DFT results

| formula | symmetry | theory | remark | highest phonon wavenumber at q = 0 (without LO–TO splitting) [cm-1] |
|---|---|---|---|---|
| Ta2Mo2CN | P-3m1 | MACE-MPA-0 (machine-learned potential) | without LO-TO splitting | 615 |